## rock-salt ZrC (No. 225)
r²SCAN results
density of states within about 0.4 eV of the Fermi level: 0.140 states/eV per atom
shear modulus (Hill average): 171.4 GPa
Young's modulus (Hill average): 412.2 GPa
elastic constant C11: 471.6 GPa
elastic constant C12: 110.4 GPa
elastic constant C44: 165.5 GPa
lab value: shear modulus 170 GPa (single crystal), Young's modulus 400 GPa (298 K), C11 472 GPa (rock salt, single crystal), C12 98.7 GPa (rock salt, single crystal), C44 159.3 GPa (cubic, single crystal, 298 K)